Simulation summary

formula, case, method, remark, reaction energy of the ligand uptake step [eV]
"fluorinated wurtzite ZnO(10-10), with 11.9 F per nm²", "reaction Zn* + F* + CH4(g) → Zn(CH3)* + HF(g) at a top Zn atom (originally bonded to 4 F and 1 O), 1.34 nm² cell", RPBE//r²SCAN+rVV10, "not checked against measurements; the surface is metastable, as it has a lower form", 1.26